DFT results

Formula & Space group & System & Theory & Remark & Result \\
\hline
Li2TaNbO6 & R3 & - & PBEsol & without LO-TO splitting & highest Γ-point phonon frequency 891 cm⁻¹ \\
Ti2TaNbCo8 & R3m & at 5 GPa & PBEsol & - & volumetric change -1.903 % \\
rhombohedral PtSnZrSe$_{6}$ & R3 & (0001) biaxial strain, ε = +0.8% & HSE06@PBE & - & calculated lowest direct bandgap 1.537 eV \\
Sr3Hg & Fm-3m & on the lattice of Sr3In & PBE+D3 & - & electronic DOS in a window of about ±0.2 eV centered on the Fermi energy 0.881 states/eV per atom; average v$_{F}$ 3.074 10⁵ m/s \\